Compound; Functional; Result
cyclo[C(CHC)CCCHCH]* on Rh(211); rev-vdW-DF2; "shortest C–Rh bond length between adsorbate and surface 1.96 angstrom; longest C-C bond length in the adsorbate 1.48 angstrom"
Al/Rh-terminated RhAl(110) with adsorbed CH2CHCCH; rev-vdW-DF2; "shortest C–Rh bond length between adsorbate and surface 2.08 angstrom; shortest C–Al bond length between adsorbate and surface 2.23 angstrom; largest C-H bond length inside the adsorbate 1.10 angstrom; longest C-C bond length in the adsorbate 1.48 angstrom"